{"formula": "a 3-atom Ti cluster on hydroxylated monoclinic HfO2(-111), with 2.3 terminal OH and 2.3 bridging OH per nm²", "case": "lowest form found, including any reaction with the surface", "xc": "r2SCAN+rVV10", "remark": "it reacts with the surface, and a lower structure may well be missing", "shortest Ti-Ti distance within the cluster [Å]": 2.64, "shortest distance to a surface O atom [Å]": 1.89, "net Bader charge on the cluster [e]": 2.87, "net Hirshfeld spin moment on the cluster [μB]": 1.6, "adhesion energy against the free cluster frozen in this shape (positive if bound) [eV]": 9.11}